First-principles data

ScZrW4 [F-43m], -0.75% biaxial strain in the (111) plane by PBEsol → electronic density of states near the Fermi level (within about 0.2 eV) 0.654 states/eV per atom, strain energy 2.268 meV atom⁻¹, half-trace of the in-plane stress tensor (compression negative) -2.746 GPa
TiWB [#63] by optB86b-vdW → electronic density of states near the Fermi level (within about 0.2 eV) 0.501 states/eV per atom
PdAg2Sn4 [R-3m], on the lattice of PdCu2Sn4 by BEEF-vdW → electronic density of states near the Fermi level (within about 0.2 eV) 0.401 states/eV per atom
Cu4SnSb [C2/m], on the lattice of Au4SnSb by r2SCAN (remark: doubtful: a control may not isolate what it is meant to, or may not be quite as described) → electronic density of states near the Fermi level (within about 0.2 eV) 0.426 states/eV per atom, directionally averaged bare plasma frequency 5.481 eV, product of resistivity and electron mean free path, averaged over directions 12.99 10⁻¹⁶ Ω m²
Ni4GaAl3 [P4/mmm] by TPSS → electronic density of states near the Fermi level (within about 0.2 eV) 0.427 states/eV per atom
Ga3AlAs3N [#25], fixed Ga3AlP3N cell by PBEsol → electronic density of states near the Fermi level (within about 0.2 eV) 0.046 states/eV per atom
HfPd6Zn [#123], (001) plane strained biaxially by +1.5%, remaining dimensions unchanged by r²SCAN+D3(BJ)-ATM → electronic density of states near the Fermi level (within about 0.2 eV) 0.741 states/eV per atom, strain energy 7.863 meV atom⁻¹, half-trace of the in-plane stress tensor (compression negative) 5.347 GPa
Mg2ScAg [P4mm], on the lattice of Mg2ScCu by r2SCAN → electronic density of states near the Fermi level (within about 0.2 eV) 0.514 states/eV per atom, mean magnitude of the group velocity on the Fermi surface 6.138 10⁵ m/s, directionally averaged bare plasma frequency 5.612 eV, in-plane Drude plasma frequency 5.684 eV, bare c-axis plasma frequency ωp,c 5.465 eV, product of resistivity and electron mean free path, averaged over directions 11.53 10⁻¹⁶ Ω m²
Ba2Zn3 [#166] by r2SCAN → electronic density of states near the Fermi level (within about 0.2 eV) 1.086 states/eV per atom, directionally averaged bare plasma frequency 3.044 eV, in-plane Drude plasma frequency 3.174 eV, bare c-axis plasma frequency ωp,c 2.765 eV, product of resistivity and electron mean free path, averaged over directions 20.38 10⁻¹⁶ Ω m², bulk resistivity × MFP, basal plane 18.42 10⁻¹⁶ Ω m²
ScHfMo4 [#216], external pressure of 10 GPa by r²SCAN+SOC → electronic density of states near the Fermi level (within about 0.2 eV) 0.678 states/eV per atom
SrPbCu2O2Te2 [#156] by rVV10 → electronic density of states near the Fermi level (within about 0.2 eV) 0.566 states/eV per atom, polycrystalline shear modulus in the Voigt-Reuss-Hill approximation 10.48 GPa, polycrystalline Young's modulus (Hill) 29.48 GPa, stiffness matrix element C11 68.86 GPa, stiffness matrix element C12 58.02 GPa, stiffness matrix element C13 39.99 GPa
WGe2 (tungsten digermanide) [#139], +1% biaxial strain parallel to (001) by PBEsol → electronic density of states near the Fermi level (within about 0.2 eV) 0.274 states/eV per atom, mean magnitude of the group velocity on the Fermi surface 4.416 10⁵ m/s, strain energy 3.845 meV atom⁻¹, half-trace of the in-plane stress tensor (compression negative) 4.117 GPa
NbSe (niobium monoselenide) [#194], fixed NbS cell by r²SCAN+SOC → electronic density of states near the Fermi level (within about 0.2 eV) 0.581 states/eV per atom, mean magnitude of the group velocity on the Fermi surface 5.642 10⁵ m/s
PdSnIn2 [#65] by r²SCAN+SOC → electronic density of states near the Fermi level (within about 0.2 eV) 0.489 states/eV per atom, mean magnitude of the group velocity on the Fermi surface 7.800 10⁵ m/s
TiCuAl4 [#139] by r2SCAN → electronic density of states near the Fermi level (within about 0.2 eV) 0.843 states/eV per atom, directionally averaged bare plasma frequency 4.462 eV, in-plane Drude plasma frequency 3.998 eV, bare c-axis plasma frequency ωp,c 5.269 eV, product of resistivity and electron mean free path, averaged over directions 10.20 10⁻¹⁶ Ω m², bulk resistivity × MFP, basal plane 13.23 10⁻¹⁶ Ω m²
Ti3Sn [Pmmn] by LDA → electronic density of states near the Fermi level (within about 0.2 eV) 1.100 states/eV per atom
ordered ScSe0.5S0.5 [#194] by r²SCAN-L → electronic density of states near the Fermi level (within about 0.2 eV) 0.404 states/eV per atom
PtSnTe3S [#156], [11-20] axis strained by +1%, remaining dimensions unchanged by r²SCAN+rVV10 → electronic density of states near the Fermi level (within about 0.2 eV) 0.347 states/eV per atom, strain energy 0.818 meV atom⁻¹, uniaxial stress (tension positive) 1.077 GPa
Ca2PdZn2 [Immm] by r2SCAN → electronic density of states near the Fermi level (within about 0.2 eV) 0.531 states/eV per atom, directionally averaged bare plasma frequency 4.755 eV, product of resistivity and electron mean free path, averaged over directions 13.96 10⁻¹⁶ Ω m²
YScAg4 [#65] by PBEsol → electronic density of states near the Fermi level (within about 0.2 eV) 0.409 states/eV per atom, polycrystalline shear modulus in the Voigt-Reuss-Hill approximation 39.50 GPa, polycrystalline Young's modulus (Hill) 104.2 GPa, directionally averaged bare plasma frequency 4.043 eV, product of resistivity and electron mean free path, averaged over directions 18.09 10⁻¹⁶ Ω m², Poisson's ratio (Voigt–Reuss–Hill average) 0.319
CaMg2Au2 [#139] by HSE06 → electronic density of states near the Fermi level (within about 0.2 eV) 0.363 states/eV per atom
In4GaN4Sb [#160] by mTASK (remark: doubtful) → electronic density of states near the Fermi level (within about 0.2 eV) 0.084 states/eV per atom
GeSiC [#156] by r²SCAN+rVV10 → electronic density of states near the Fermi level (within about 0.2 eV) 0.175 states/eV per atom
Ti2TaCu3 [#47], fixed Ti2TaAl3 cell by HSE06 → electronic density of states near the Fermi level (within about 0.2 eV) 0.915 states/eV per atom